DFT results

[r²SCAN] Ru [P6_3/mmc], substitutional Co on the Ru site at the maximum of the generalized stacking fault energy (GSFE) curve for 1/3[-12-10] slip on the (10-10) plane (remark: not checked against measurements): E_seg at the site nearest the fault plane, negative for binding = -0.082 eV, segregation energy at the lowest-energy site near the fault (negative = bound) = -0.238 eV
[r2SCAN (VASP)] SiC [P6_3mc], substitutional B on the Si site at the (4,1) stacking fault on the (0001) plane, 4H polytype, Zhdanov notation read towards the Si face, charge state -1 (remark: not checked against measurements; uncertain by about 0.005 eV from the potential step across the fault): segregation energy (on the site nearest the fault plane, negative if bound, from the bulk's hexagonal site, from the side of the polar fault on which the guest's energy is lower) = -0.014 eV, segregation energy (on the lowest site near the fault, negative if bound, from the bulk's hexagonal site, from the side of the polar fault on which the guest's energy is lower) = -0.054 eV
[PBEsol on r2SCAN geometries] Cu [Fm-3m], Te substituting for Cu at an extrinsic stacking fault (ESF) on (111) (remark: not checked against measurements): E_seg at the site nearest the fault plane, negative for binding = -0.178 eV
[r²SCAN] GaN [F-43m], Ge_Ga at the (111) intrinsic stacking fault, in the q = +1 charge state (remark: not checked against measurements): dopant segregation energy at the site closest to the fault plane, taken from the side of the polar fault with the lower dopant energy, negative values meaning segregation is favored = 0.086 eV, dopant segregation energy at the most favorable site near the fault, taken from the side of the polar fault with the lower dopant energy, negative values meaning segregation is favored = 0.006 eV
[r2SCAN (VASP)] Al [Fm-3m], Si substituting for Al at the (111) coherent twin boundary (remark: not checked against measurements): E_seg at the site nearest the fault plane, negative for binding = -0.047 eV